Computed values

When HgCdPd4Te12 (#2) is calculated with r2SCAN+rVV10, the bulk modulus B0 is 59 GPa. When the neutral Ba vacancy in Ba3Sr3Bi2N2 (#194) (Ba-rich) is calculated with r2SCAN+rVV10, the formation enthalpy is 2.98 eV.